Calculated properties

orthorhombic Nd6N3S4Br (Pnma) was studied in r²SCAN, where its 5d orbital population per Nd atom (occupied states) equals 1.7, its band center ε_5d − E_VBM of occupied Nd states equals -2.41 eV, its 2p orbital population per N atom (occupied states) equals 4.0, its band center ε_2p − E_VBM of occupied N states equals -1.15 eV, its 3p orbital population per S atom (occupied states) equals 4.7 and its band center ε_3p − E_VBM of occupied S states equals -2.29 eV.
Within r²SCAN, cubic RuRhCuGe (F-43m) is found to have a single-crystal elastic constant C11 of 334 GPa, a single-crystal elastic constant C12 of 185 GPa and a single-crystal elastic constant C44 of 113 GPa.